First-principles data

compound  symmetry  case  functional  result
La$_2$FeAlO$_6$  P4/mmm  -  DFT-PBEsol  N(E) within ~0.2 eV of E$_F$ 0.259 states/eV per atom; DOS spin polarization near E$_F$ -58.05 %
NiSnS$_3$  R3m  -  rev-vdW-DF2  N(E) within ~0.2 eV of E$_F$ 0.498 states/eV per atom
Cu$_3$GaN  Pm-3m  -  DFT (LDA)  N(E) within ~0.2 eV of E$_F$ 0.364 states/eV per atom
Ni2AgSn  Fm-3m  -  DFT-PBEsol  N(E) within ~0.2 eV of E$_F$ 0.595 states/eV per atom; average Fermi velocity 5.927 10⁵ m/s
NbPt$_2$  Immm  at the lattice parameters of VPt$_2$  vdW-DF-cx  N(E) within ~0.2 eV of E$_F$ 0.473 states/eV per atom; average Fermi velocity 6.789 10⁵ m/s
Hg$_4$CI$_4$  I4/mmm  -  DFT-PBEsol  N(E) within ~0.2 eV of E$_F$ 0.419 states/eV per atom
CaGa2Sb2  R-3m  -  DFT (LDA)  N(E) within ~0.2 eV of E$_F$ 0.078 states/eV per atom
Ta$_3$MoVC$_5$  R3m  -  DFT (r2SCAN)  N(E) within ~0.2 eV of E$_F$ 0.432 states/eV per atom